With r2SCAN, we obtain for Zr4Ta2Ge3C3 (space group C2/c) a DOS at E$_{F}$ of 0.39 per eV per atom.
With r2SCAN, we obtain for monoclinic Ti$_{2}$Pd$_{6}$Pt (space group C2/m) a DOS at E$_{F}$ of 0.73 per eV per atom.
Calculations on Ca2Mg3Ga (space group Cm) with r2SCAN yield a DOS at E$_{F}$ of 0.47 per eV per atom.
Calculations on tetragonal YMgGa$_{6}$ (space group P4/mmm) with r2SCAN yield a DOS at E$_{F}$ of 0.43 per eV per atom.
Calculations on cubic SrCo$_{4}$As$_{12}$ (space group Im$\bar{3}$) with r2SCAN yield a DOS at E$_{F}$ of 0.33 per eV per atom.
Calculations on tetragonal ZrP$_{2}$ (space group I4/mcm) with r2SCAN yield a DOS at E$_{F}$ of 0.14 per eV per atom.
Calculations on SrAgGa4 (space group Cmcm) with r2SCAN yield a DOS at E$_{F}$ of 0.25 per eV per atom.
With r2SCAN, we obtain for Mg8Au3Sn2 (space group Cmmm) a DOS at E$_{F}$ of 0.23 per eV per atom.
Calculations on tetragonal MoPd$_{2}$Cu (space group P4/mmm) with r2SCAN yield a DOS at E$_{F}$ of 0.52 per eV per atom.
Calculations on monoclinic KNa$_{3}$Zn$_{2}$Ge$_{2}$ (space group Pm) with r2SCAN yield a DOS at E$_{F}$ of 0.022 per eV per atom.
With r2SCAN, we obtain for tetragonal LaFeRuGe$_{2}$ (space group I$\bar{4}$m2) a DOS at E$_{F}$ of 0.50 per eV per atom.
Calculations on monoclinic Ca$_{3}$Pt$_{3}$Si (space group C2/m) with r2SCAN yield a DOS at E$_{F}$ of 0.38 per eV per atom.
With r2SCAN, we obtain for orthorhombic CaAu$_{4}$Ge (space group Pmma) a DOS at E$_{F}$ of 0.34 per eV per atom.
With r2SCAN, we obtain for orthorhombic Ti$_{13}$In$_{3}$ (space group Amm2) a DOS at E$_{F}$ of 0.75 per eV per atom.
With r2SCAN, we obtain for rhombohedral La$_{3}$YAl$_{8}$ (space group R3m) a DOS at E$_{F}$ of 0.67 per eV per atom.
With r2SCAN, we obtain for monoclinic Ba$_{4}$PdZn (space group C2/c) a DOS at E$_{F}$ of 0.74 per eV per atom.
With r2SCAN, we obtain for trigonal Mg$_{3}$Ag$_{2}$Ga$_{4}$Al$_{2}$ (space group P$\bar{3}$m1) a DOS at E$_{F}$ of 0.21 per eV per atom.
With r2SCAN, we obtain for Hf5MnCo4 (space group P4/mmm) a DOS at E$_{F}$ of 0.45 per eV per atom.
With r2SCAN+U, we obtain for monoclinic Ca$_{3}$CeV$_{4}$O$_{12}$ (space group Pm) a DOS at E$_{F}$ of 0.18 per eV per atom.
With r2SCAN, we obtain for orthorhombic Hf$_{2}$RhIr (space group Pmmn) a DOS at E$_{F}$ of 0.66 per eV per atom.
Calculations on trigonal Pr$_{4}$Mn$_{2}$As$_{5}$ (space group P$\bar{3}$m1) with r2SCAN yield a DOS at E$_{F}$ of 0.27 per eV per atom.
With r2SCAN, we obtain for tetragonal Ta$_{3}$WRu$_{2}$ (space group P4/mmm) a DOS at E$_{F}$ of 0.54 per eV per atom.
Calculations on tetragonal Sr$_{5}$MgAg$_{2}$ (space group I4/mcm) with r2SCAN yield a DOS at E$_{F}$ of 0.70 per eV per atom.
Calculations on orthorhombic Eu$_{2}$RhCuIn$_{4}$ (space group Amm2) with r2SCAN yield a DOS at E$_{F}$ of 0.66 per eV per atom.
Calculations on tetragonal Pt$_{7}$SnGe$_{2}$ (space group I4/mmm) with r2SCAN yield a DOS at E$_{F}$ of 0.33 per eV per atom.
Calculations on monoclinic LaMg$_{11}$Pt (space group C2/m) with r2SCAN yield a DOS at E$_{F}$ of 0.49 per eV per atom.
With r2SCAN, we obtain for orthorhombic Hf$_{2}$Co$_{2}$Si (space group Cmmm) a DOS at E$_{F}$ of 0.68 per eV per atom.
With r2SCAN, we obtain for V2CrRu3 (space group Cmmm) a DOS at E$_{F}$ of 0.83 per eV per atom.
Calculations on orthorhombic Ca$_{3}$CuGa$_{2}$ (space group Pnma) with r2SCAN yield a DOS at E$_{F}$ of 0.60 per eV per atom.
Calculations on Sc2Ti4Al3C3 (space group C2/c) with r2SCAN yield a DOS at E$_{F}$ of 0.38 per eV per atom.
Calculations on orthorhombic Zn$_{2}$CrN$_{3}$ (space group Cmc2$_{1}$) with r2SCAN yield a DOS at E$_{F}$ of 0.16 per eV per atom.
Calculations on tetragonal Y$_{2}$FeIr$_{3}$P$_{4}$ (space group P$\bar{4}$m2) with r2SCAN yield a DOS at E$_{F}$ of 0.47 per eV per atom.